Calculated properties

compound  space group  method  shear modulus [GPa]  Young's modulus [GPa]
TaOs2  I41/amd  DFT (r2SCAN)  142  373
SrSnO3  R-3  DFT (r2SCAN)  50  132
Ti2Nb5  C2/m  DFT (r2SCAN)  31  87
Zr4Pd2O  Fd-3m  DFT (PBEsol)  38  107